Calculated properties

| Formula | Symmetry | Case | Method | Remark | Result |
|---|---|---|---|---|---|
| amorphous solid Ir65O35 | - | melt-quenched, atoms at rest | PBEsol + Kubo-Greenwood | the same calculation in r2SCAN missed its lab check on glasses; its elements have begun to separate, so it may depend on the cell's size; a learned potential made the glass | residual resistivity 158 μΩ cm |
| HfN | Fm-3m | randomly placed Hf vacancies, 12.0 per 100 lattice sites, or 24% of the Hf sites, atoms at rest, averaged over directions | r2SCAN + Kubo-Greenwood on PBEsol geometries | not checked against measurements; over 15% unsure, as the sampled cells differ; the cells have too few levels near the Fermi level for a sure extrapolation; the true value may be far higher, owing to localization; it may even be an insulator | residual resistivity 1940 μΩ cm; residual resistivity per defect concentration 160 μΩ cm per % of sites |
| Ru | P63/mmc | randomly placed interstitial B atoms, 3.1 per 100 lattice sites, atoms at rest, averaged over directions | r2SCAN + Kubo-Greenwood on PBEsol geometries | not checked against measurements | residual resistivity 8.1 μΩ cm; residual resistivity per defect concentration 2.6 μΩ cm per % of sites |
| Al3Sc | Pm-3m, No. 221 | randomly located carbon interstitial defects (C_i), 5.8 per 100 lattice sites, atoms at rest, averaged over directions | r2SCAN + Kubo-Greenwood on PBEsol geometries | not checked against measurements | residual resistivity 74.2 μΩ cm; residual resistivity per defect concentration 13 μΩ cm per % of sites |